Calculated properties

| formula | symmetry | theory | result |
|---|---|---|---|
| tetragonal gold indium silicide (Au5InSi) | P4/mmm | r2SCAN | average Bader volume per Au atom 20.1 Å3; average Bader volume per In atom 15.7 Å3; average Bader volume per Si atom 10.8 Å3 |
| Na2ZnAsH | P21/m | r2SCAN | n-type DOS effective mass 0.79 m_e; NC (300 K) 1.7e+19 cm^-3; E_CB2 − E_CB1 0.12 eV; effective hole mass 0.41 m_e; density-of-states mass md* for holes 1.7 m_e; effective DOS Nv (T = 300 K) 5.6e+19 cm^-3 |
| tetragonal vanadium chromium platinum nitride (VCr2PtN) | P4/mmm | r2SCAN | atomic volume 12.1 Å³/atom |
| monoclinic potassium calcium niobium oxide (K3Ca2NbO6) | C2/m | HSE06 | calculated smallest valence-to-conduction band separation at the same k-point 5.27 eV; calculated band gap in the presence of spin-orbit coupling 5.23 eV |
| tetragonal V5Mn4Ir intermetallic | P4/mmm | r2SCAN | modulus of rigidity 83.3 GPa; Young's modulus 201 GPa; Poisson ratio 0.20; ρ 8.23 g cm⁻³; bulk modulus (K) 113 GPa; universal anisotropy factor AU 0.27 |
| rhombohedral rubidium neptunium oxide (Rb6NpO6) | R-3 | r2SCAN | calculated electronic band gap 1.72 eV |
| LiSrMnCl6 | C2 | HSE06 | calculated electronic band gap 1.73 eV |
| orthorhombic SrFeOSe | Cmc21 | HSE06 | calculated smallest valence-to-conduction band separation at the same k-point 2.82 eV |